DFT results

Formula & Space group & System & Functional & Remark & Result \\
\hline
Cu7Al6 & R-3m & (10-11) surface, 8.3 Å film & DFT (r2SCAN) & - & mean nearest-neighbour distance 2.478 Å; film thickness t from the outermost nuclear positions 7.613 Å; minimum nearest-neighbour distance 2.353 Å \\
InB3P4 & P-4m2 & Se substituting for P (next to 4 B), 25% Se & DFT (r2SCAN) & - & unit-cell parameter a 3.432 Å; cell length c 10.34 Å; average bond length at the dopant site (4 nearest neighbors) 2.152 Å; change in cell volume per atom 5.155 % \\
rhombohedral In$_6$Se$_3$S$_5$ & R3m & lead-on-indium substitution (next to 4 S), substituted fraction x = 1/12 & hybrid DFT (HSE06) & - & density of states within about 0.4 eV of the Fermi energy 0.249 states/eV per atom \\
tetragonal WPt$_3$Cu$_2$ intermetallic & P4/mmm & - & DFT (PBEsol) & - & density of states within about 0.2 eV of the Fermi energy 0.577 states/eV per atom; shear modulus (VRH average) 101.8 GPa; polycrystalline Young's modulus (Hill) 268.3 GPa; elastic stiffness c11 416.5 GPa; elastic stiffness c12 139.0 GPa; elastic stiffness c13 205.4 GPa \\
orthorhombic TaPt intermetallic & Pmma & zinc-on-platinum substitution, substituted fraction x = 1/16 & hybrid DFT (HSE06) & - & density of states within about 0.4 eV of the Fermi energy 0.580 states/eV per atom \\
monoclinic ReMo$_2$S$_4$Se$_2$ & Cm & - & optB88-vdW & doubtful: it includes the strain energy of another functional's geometry & E$_f$ -0.74 eV atom⁻¹ \\
In3NP2 & Cmc21 & (110) surface, 3.8 Å film & N12 & - & EA 3.21 eV \\
monoclinic barium hafnium selenide Ba$_2$HfSe$_4$ & P2$_1$/m & tantalum-on-hafnium substitution, substituted fraction x = 1/4 & hybrid DFT (HSE06) & doubtful: it includes the strain energy of another functional's geometry & substitution energy E$_{sub}$ 2.39 eV \\